| formula | case | method | remark | initial-state ΔBE(O 1s) vs. the O mean in the defect-free film [eV] | defect-induced initial-state shift in the O 1s binding energy of the same atom [eV] |
|---|---|---|---|---|---|
| amorphous InGaZnO4 (cooled at 3 K/ps) | O atom (bonded to 2 In and 2 Zn; 3.41 Å from the defect) at interstitial H (charge +1; as a hydroxyl; nearest metals Zn at 2.4 Å, In at 2.6 Å, In at 2.7 Å, Zn at 2.9 Å and Zn at 3.0 Å) | r²SCAN | not checked against measurements; a learned potential made the glass; without the cell's charged background, about 0.2 eV higher per unit of positive charge; with the core hole its sign may differ | -0.01 | 0.04 |